Te-doped Si3Ge (P-4m2, 0.521% of Si sites substituted, 1.9×10²⁰ cm⁻³), ordered alloy, neutral dopant supercell, mm2 site bonded to 2 Si and 2 Ge, cell not relaxed after doping (undoped r2SCAN lattice), no spin-orbit; r²SCAN (remark: the same calculation in HSE06 missed its lab check; another form is close in energy, and other methods may prefer it); optical effective mass for the same electron doping modeled by a rigid Fermi-level shift in the undoped host 0.432 m0; unscreened plasma energy E_p for an equal density of conduction electrons in the frozen band structure of the undoped crystal 1.10 eV
AlAs (F-43m) at 6.25% Mg occupancy of the Al site (1.4×10²¹ Mg atoms per cm³), non-SOC calculation, ordered array of neutral impurities, host at its undoped r2SCAN lattice constants; LAK on r2SCAN geometries (remark: the same calculation in HSE06 missed its lab check); plasma effective mass of holes (undoped host, rigid bands, same carrier density) 0.593 m0; unscreened ħω_p (undoped host, rigid bands, same hole concentration) 1.78 eV
2H-MoSe2 (space group P63/mmc) with V replacing 4.17% of the Mo atoms (6.7×10²⁰ cm⁻³), layered bulk crystal, periodic neutral dopants, pristine r2SCAN+rVV10 cell, no SOC; TASK on r2SCAN+rVV10 geometries (remark: the same calculation in HSE06 missed its lab check); plasma effective mass of holes (undoped host, rigid bands, same carrier density) 0.949 m0; unscreened ħω_p (undoped host, rigid bands, same hole concentration) 0.989 eV
Zn-substituted InAlP2 (P-4m2, 12.5% of the In sublattice, dopant concentration 1.4×10²¹ cm⁻³), neutral dopants arranged periodically in an ordered alloy, fixed undoped r2SCAN cell, without spin-orbit interaction; LAK on r2SCAN geometries (remark: the same calculation in HSE06 missed its lab check); plasma effective mass of holes (undoped host, rigid bands, same carrier density) 0.733 m0; unscreened ħω_p (undoped host, rigid bands, same hole concentration) 1.60 eV
AlAs (F-43m) with Ge on 6.25% of the As sites (1.4×10²¹ cm⁻³), periodic array of neutral dopants, at the undoped r2SCAN lattice, no spin-orbit coupling; HSE06 on r2SCAN geometries (remark: this method missed its lab check); plasma effective mass of holes (undoped host, rigid bands, same carrier density) 0.554 m0; unscreened ħω_p (undoped host, rigid bands, same hole concentration) 1.84 eV
H-substituted cubic SrTiO3 (Pm-3m) ([H] = 2.1×10²¹ cm⁻³, 4.17% of O sites), non-SOC calculation, ordered array of neutral impurities, host at its undoped r2SCAN lattice constants; LAK on r2SCAN geometries (remark: the same calculation in HSE06 missed its lab check); optical effective mass for the same electron doping modeled by a rigid Fermi-level shift in the undoped host 0.818 m0; unscreened plasma energy E_p for an equal density of conduction electrons in the frozen band structure of the undoped crystal 1.88 eV
2H-MoS2 (P63/mmc) with I on 6.25% of the S sites (2.3×10²¹ cm⁻³), bulk layered crystal, periodic array of neutral dopants, at the undoped r2SCAN+rVV10 lattice, no spin-orbit coupling; HSE06 on r2SCAN+rVV10 geometries (remark: this method missed its lab check); optical effective mass for the same electron doping modeled by a rigid Fermi-level shift in the undoped host 0.759 m0; unscreened plasma energy E_p for an equal density of conduction electrons in the frozen band structure of the undoped crystal 2.05 eV
F-43m SiGe host with thallium incorporated at 1.56% of the silicon lattice positions (3.7×10²⁰ cm⁻³), neutral dopants arranged periodically in an ordered alloy, fixed undoped r2SCAN cell, without spin-orbit interaction; TASK on r2SCAN geometries (remark: the same calculation in HSE06 missed its lab check); plasma effective mass of holes (undoped host, rigid bands, same carrier density) 0.273 m0; unscreened ħω_p (undoped host, rigid bands, same hole concentration) 1.36 eV